Computed values

GeBi2I2 [R-3m], -2.4% biaxial strain in the (0001) plane; PBE+D3(BJ); (0001) out-of-plane strain: 1.911 %
ordered W0.5Mo0.5S2 [R3m, #160], (0001)-plane biaxial strain: +1%; PBE+D3(BJ); (0001) out-of-plane strain: -0.492 %